## 3C-silicon carbide (No. 216), copper-on-silicon substitution (CuSi), 3C polytype, charge -1, spin 1, about C3v symmetry, nucleus: C with 4 Si at 1.87 to 1.90 Å, 4.8 Å from the atom with the most spin, mean of 3 alike
HSE results
smallest-magnitude principal value of the ¹³C hyperfine tensor: 1.70 MHz
middle principal component of the carbon-13 HFC tensor (ordered by magnitude): 1.74 MHz
largest-magnitude principal component of the carbon-13 HFC tensor: 4.69 MHz
core spin-polarisation contribution to the ¹³C Fermi contact term: -0.93 MHz

## C (carbon) (No. 227), nitrogen–boron defect pair (NC–BC), charge -1, spin 1/2, about Cs symmetry, nucleus: C with 4 C at 1.53 to 1.55 Å, 2.36 Å from the atom with the most spin, mean of 2 alike
HSE results
smallest-magnitude principal value of the ¹³C hyperfine tensor: 34.1 MHz
middle principal component of the carbon-13 HFC tensor (ordered by magnitude): 34.4 MHz
largest-magnitude principal component of the carbon-13 HFC tensor: 42.1 MHz
core spin-polarisation contribution to the ¹³C Fermi contact term: -1.77 MHz